Within PET-OMat-S (machine-learned potential), FeTeS in Pmn21 is found to have a Voigt–Reuss–Hill shear modulus of 76.60 GPa, an isotropic Young's modulus in the Voigt–Reuss–Hill (VRH) scheme of 186.3 GPa, a ν (Hill average) of 0.216, a polycrystalline P-wave velocity of 5.552 km s⁻¹, a S-wave velocity of the polycrystalline material of 3.342 km s⁻¹ and an elastic Debye temperature θ$_D$ of 424.7 K.

MgS$_8$Zn$_7$ in P3m1 was studied in MACE-MPA-0 (machine-learned potential), where its Voigt–Reuss–Hill shear modulus equals 28.87 GPa, its isotropic Young's modulus in the Voigt–Reuss–Hill (VRH) scheme equals 75.68 GPa, its ω$_{max}$(Γ) of the simulation cell equals 331.6 1/cm, its formation energy referenced to the P63mc phases of ZnS and MgS equals 4.338 meV per atom, its ν (Hill average) equals 0.311 and its polycrystalline P-wave velocity equals 5.320 km s⁻¹.

Within PBEsol, SnSi3CGe3 in Cm is found to have a Voigt–Reuss–Hill shear modulus of 58.09 GPa, an isotropic Young's modulus in the Voigt–Reuss–Hill (VRH) scheme of 144.1 GPa, a ν (Hill average) of 0.240, an empirical-model Hv of 8.772 GPa, a polycrystalline P-wave velocity of 6.055 km s⁻¹ and a S-wave velocity of the polycrystalline material of 3.541 km s⁻¹.

Within PET-OMat-S+D3(BJ) (machine-learned potential), Mo$_2$S$_2$SeTe in Cm is found to have a Voigt–Reuss–Hill shear modulus of 39.22 GPa, an isotropic Young's modulus in the Voigt–Reuss–Hill (VRH) scheme of 96.83 GPa and a ν (Hill average) of 0.234.

Within SevenNet-l3i5+D3(BJ) (machine-learned potential), GeN$_8$Si$_4$Zr in P1 is found to have a Voigt–Reuss–Hill shear modulus of 81.01 GPa, an isotropic Young's modulus in the Voigt–Reuss–Hill (VRH) scheme of 212.1 GPa, an ω$_{max}$(Γ) of the simulation cell of 991.2 1/cm and a formation energy referenced to the Cc phases of GeSi$_2$N$_4$ and ZrSi$_2$N$_4$ of 73.71 meV per atom.

Within PET-OMAD-S (machine-learned potential), Al$_3$Ga$_3$P$_4$Sb$_2$ in Cm is found to have a Voigt–Reuss–Hill shear modulus of 37.90 GPa, an isotropic Young's modulus in the Voigt–Reuss–Hill (VRH) scheme of 96.05 GPa, an ω$_{max}$(Γ) of the simulation cell of 425.6 1/cm, a formation energy referenced to the Cm phases of GaAlP$_2$ and GaAlSb$_2$ of 24.33 meV per atom, a ν (Hill average) of 0.267 and an empirical-model Hv of 5.723 GPa.

AsIn$_4$P$_3$ in P$\bar{4}$3m was studied in r²SCAN+rVV10, where its Voigt–Reuss–Hill shear modulus equals 32.61 GPa, its isotropic Young's modulus in the Voigt–Reuss–Hill (VRH) scheme equals 84.27 GPa, its C11 equals 95.31 GPa, its C12 equals 53.56 GPa, its C44 equals 43.99 GPa and its ν (Hill average) equals 0.292.

Within PET-OMat-S (machine-learned potential), MoNb$_3$Ta$_2$ in P$\bar{3}$m1 is found to have a Voigt–Reuss–Hill shear modulus of 24.20 GPa, an isotropic Young's modulus in the Voigt–Reuss–Hill (VRH) scheme of 69.58 GPa, an ω$_{max}$(Γ) of the simulation cell of 211.3 1/cm, a formation energy referenced to the Pm$\bar{3}$m phases of TaNb and NbMo of 4.166 meV per atom, a ν (Hill average) of 0.438 and a polycrystalline P-wave velocity of 4.365 km s⁻¹.

Ge$_3$SSe$_2$Sn$_3$Te$_3$ in Cm was studied in PBEsol, where its Voigt–Reuss–Hill shear modulus equals 28.68 GPa, its isotropic Young's modulus in the Voigt–Reuss–Hill (VRH) scheme equals 70.39 GPa, its ω$_{max}$(Γ) of the simulation cell equals 186.4 1/cm, its formation energy referenced to the R3m phases of SnGeSeTe and SnGeSTe equals 1.544 meV per atom, its ν (Hill average) equals 0.227 and its polycrystalline P-wave velocity equals 3.648 km s⁻¹.

Within LDA, GeSi$_3$ in C2/m is found to have a Voigt–Reuss–Hill shear modulus of 64.01 GPa, an isotropic Young's modulus in the Voigt–Reuss–Hill (VRH) scheme of 155.7 GPa, a ν (Hill average) of 0.216, an empirical-model Hv of 9.666 GPa, a polycrystalline P-wave velocity of 7.378 km s⁻¹ and a S-wave velocity of the polycrystalline material of 4.441 km s⁻¹.

Within MACE-MPA-0 (machine-learned potential), Fe$_3$W in Fm$\bar{3}$m is found to have a Voigt–Reuss–Hill shear modulus of 77.05 GPa, an isotropic Young's modulus in the Voigt–Reuss–Hill (VRH) scheme of 206.2 GPa, an ω$_{max}$(Γ) of the simulation cell of 233.6 1/cm, a mixing enthalpy (reference states: W and Fe, both in space group Im$\bar{3}$m) of 70.47 meV per atom, a ν (Hill average) of 0.338 and a polycrystalline P-wave velocity of 5.182 km s⁻¹.

AlCo$_2$Cu$_2$ in Imm2 was studied in PET-OMat-S (machine-learned potential), where its Voigt–Reuss–Hill shear modulus equals 58.78 GPa, its isotropic Young's modulus in the Voigt–Reuss–Hill (VRH) scheme equals 156.5 GPa, its ν (Hill average) equals 0.331, its polycrystalline P-wave velocity equals 5.510 km s⁻¹, its S-wave velocity of the polycrystalline material equals 2.768 km s⁻¹ and its elastic Debye temperature θ$_D$ equals 406.3 K.

Within PET-OMat-S (machine-learned potential), GeMg$_2$N$_4$Si in Pc is found to have a Voigt–Reuss–Hill shear modulus of 94.59 GPa, an isotropic Young's modulus in the Voigt–Reuss–Hill (VRH) scheme of 236.2 GPa, an ω$_{max}$(Γ) of the simulation cell of 853.2 1/cm, a formation energy referenced to the Pna21 phases of MgGeN$_2$ and MgSiN$_2$ of 2.953 meV per atom, a ν (Hill average) of 0.248 and a polycrystalline P-wave velocity of 8.715 km s⁻¹.

GeO$_8$Si$_2$Sn in P1 was studied in rigid-ion Morse (force field), where its Voigt–Reuss–Hill shear modulus equals 18.65 GPa, its isotropic Young's modulus in the Voigt–Reuss–Hill (VRH) scheme equals 17.27 GPa, its ω$_{max}$(Γ) of the simulation cell equals 1062 1/cm, its ν (Hill average) equals -0.537, its polycrystalline P-wave velocity equals 2.971 km s⁻¹ and its S-wave velocity of the polycrystalline material equals 2.441 km s⁻¹.

CoMg$_4$O$_5$ in Immm was studied in MACE-MPA-0 (machine-learned potential), where its Voigt–Reuss–Hill shear modulus equals 88.02 GPa, its isotropic Young's modulus in the Voigt–Reuss–Hill (VRH) scheme equals 220.4 GPa and its ω$_{max}$(Γ) of the simulation cell equals 515.7 1/cm.

Within PBE, MgZnO2 in P-4m2 is found to have a Voigt–Reuss–Hill shear modulus of 43.78 GPa, an isotropic Young's modulus in the Voigt–Reuss–Hill (VRH) scheme of 117.2 GPa, a C11 of 203.2 GPa, a C12 of 58.60 GPa, a C13 of 106.6 GPa and a C33 of 141.4 GPa.

D03 CoFe$_3$ in Fm$\bar{3}$m was studied in MACE-MPA-0 (machine-learned potential), where its Voigt–Reuss–Hill shear modulus equals 107.4 GPa, its isotropic Young's modulus in the Voigt–Reuss–Hill (VRH) scheme equals 275.2 GPa, its mixing enthalpy (reference states: Fe and Co, both in space group Im$\bar{3}$m) equals -45.88 meV per atom, its ν (Hill average) equals 0.281, its polycrystalline P-wave velocity equals 6.646 km s⁻¹ and its S-wave velocity of the polycrystalline material equals 3.667 km s⁻¹.

Within PET-OMat-S (machine-learned potential), silicon is found to have a Voigt–Reuss–Hill shear modulus of 59.83 GPa, an isotropic Young's modulus in the Voigt–Reuss–Hill (VRH) scheme of 145.8 GPa, a C11 of 147.1 GPa, a C12 of 55.92 GPa, a C44 of 71.76 GPa and a ν (Hill average) of 0.218. Measurements on it find a shear modulus of 66.6 GPa (isotropic aggregate from single-crystal elastic data), a Young's modulus of 160 GPa (300 K, nominal value), a C11 of 166 GPa (single crystal, 300 K), a C12 of 63.93 GPa (298 K), a C44 of 79.57 GPa (single crystal, 298 K) and a Poisson's ratio of 0.28 (cubic).

Al$_9$NbTaTi in Cm was studied in SevenNet-0 (machine-learned potential), where its Voigt–Reuss–Hill shear modulus equals 26.42 GPa, its isotropic Young's modulus in the Voigt–Reuss–Hill (VRH) scheme equals 73.81 GPa, its ω$_{max}$(Γ) of the simulation cell equals 330.6 1/cm, its formation energy referenced to the C2/m phases of TiNb$_2$Al$_9$ and TiTa$_2$Al$_9$ equals -0.107 meV per atom, its ν (Hill average) equals 0.397 and its polycrystalline P-wave velocity equals 5.625 km s⁻¹.

Within MACE-MPA-0 (machine-learned potential), TiMoPt2Ni2 in Cm is found to have a Voigt–Reuss–Hill shear modulus of 87.11 GPa and an isotropic Young's modulus in the Voigt–Reuss–Hill (VRH) scheme of 232.1 GPa.

Within PET-OMat-S (machine-learned potential), AlMo$_2$N$_3$ in R32 is found to have a Voigt–Reuss–Hill shear modulus of 110.7 GPa, an isotropic Young's modulus in the Voigt–Reuss–Hill (VRH) scheme of 295.5 GPa, a C11 of 405.0 GPa, a C12 of 193.9 GPa, a C13 of 245.5 GPa and a C33 of 547.0 GPa.

AuCuSn$_2$ in P$\bar{3}$m1 was studied in PET-OMat-S (machine-learned potential), where its Voigt–Reuss–Hill shear modulus equals 29.00 GPa, its isotropic Young's modulus in the Voigt–Reuss–Hill (VRH) scheme equals 77.00 GPa, its C11 equals 102.8 GPa, its C12 equals 56.06 GPa, its C13 equals 54.68 GPa and its C33 equals 139.6 GPa.

AsNiSi in F$\bar{4}$3m was studied in PET-OMat-S (machine-learned potential) (remark: doubtful: the cell is unstable against strain in DFT), where its Voigt–Reuss–Hill shear modulus equals 22.29 GPa, its isotropic Young's modulus in the Voigt–Reuss–Hill (VRH) scheme equals 63.25 GPa, its C11 equals 171.4 GPa, its C12 equals 108.6 GPa and its C44 equals 17.67 GPa.

Co$_3$Fe in C2/c was studied in MACE-MPA-0 (machine-learned potential), where its Voigt–Reuss–Hill shear modulus equals 55.40 GPa and its isotropic Young's modulus in the Voigt–Reuss–Hill (VRH) scheme equals 149.0 GPa.